r²SCAN run on Cu substituting for Al at the coincidence interface of Al-terminated θ-CuAl2(001) with Ti(0001), most stable site, one antisite atom per 1.08 nm², matched at 3:15 surface cells, rotated by 15°, Ti strained by 0.1% and -3.6% (remark: an idealized interface, with no sites tried inside the Ti; the partner has distorted; may not be fully relaxed; the host has moments that may be an artifact; the interface was relaxed in a higher electronic state) finished: Cu antisite to nearest Al separation = 2.39 angstrom, Cu antisite to nearest Ti separation = 2.55 angstrom, shortest Cu-Cu bond length at the antisite atom = 2.55 angstrom, Bader charge on the Cu antisite atom = -1.45 e, Hirshfeld magnetic moment of the Cu antisite = 0.02 μB, Voronoi-partitioned volume per atom for the Cu antisite atom = 14.4 Å3